| Compound | Space group | Case | Theory | Result |
|---|---|---|---|---|
| Ca2Pd4CuAs3 | P-4m2 | neutral missing palladium atom (v(Pd)) (site 1 of 3), 30-atom simulation cell | HSE | electronic DOS in a window of about ±0.4 eV centered on the Fermi energy 0.387 states/eV per atom |
| ScIr2Ga4 | R-3m | neutral iridium-on-gallium antisite defect (Ir(Ga)) (10-fold site), 49-atom simulation cell | vdW-DF2 | electronic DOS in a window of about ±0.4 eV centered on the Fermi energy 0.462 states/eV per atom |
| Hf4AuZnC2 | P-6m2 | boron substitutional on carbon (B(C)), 1 out of 8 | v2-sregTM | electronic DOS in a window of about ±0.4 eV centered on the Fermi energy 0.620 states/eV per atom |
| CaAg2AlS4 | I-42m | - | SCAN | electronic DOS in a window of about ±0.4 eV centered on the Fermi energy 0.252 states/eV per atom |
| Ta2Sn3Se10 | P-3m1 | neutral lithium interstitial (Li(i)), 45-atom simulation cell | MS-B86bl | electronic DOS in a window of about ±0.4 eV centered on the Fermi energy 0.336 states/eV per atom |
| Zr2Ti2VN5 | R-3m | neutral missing vanadium atom (Va(V)), 40-atom simulation cell | GGA-PBEsol | electronic DOS in a window of about ±0.4 eV centered on the Fermi energy 0.416 states/eV per atom |
| Sn4S5SeTe2 | Pm | bromine substitutional on sulfur (Br(S)) (site 5 of 5), 1 out of 10 | vdW-DF2 | electronic DOS in a window of about ±0.4 eV centered on the Fermi energy 0.279 states/eV per atom |
| Co4Ni3Ag | P2/m | neutral Ni-on-Ag antisite, 32-atom cell | r2SCAN+rVV10 | electronic DOS in a window of about ±0.4 eV centered on the Fermi energy 0.915 states/eV per atom; spin polarization near the Fermi level -70.22 %; total magnetic moment per cell 39.4 μ_B; maximum spin magnetic moment on a single atom 2.042 μ_B |
| fluorite-type CoSi2 | Fm-3m | platinum substitutional on silicon (Pt(Si)), 1 out of 16 | LDA | electronic DOS in a window of about ±0.4 eV centered on the Fermi energy 0.376 states/eV per atom |
| Ru3IrCu2Al6 | P4/mmm | neutral missing iridium atom (v(Ir)), 48-atom simulation cell | SG4 | electronic DOS in a window of about ±0.4 eV centered on the Fermi energy 0.486 states/eV per atom |
| Ta5Pt | Cmmm | - | r²SCAN | electronic DOS in a window of about ±0.4 eV centered on the Fermi energy 0.776 states/eV per atom |
| Zr3O | P6322 | - | BLYP | electronic DOS in a window of about ±0.4 eV centered on the Fermi energy 0.731 states/eV per atom |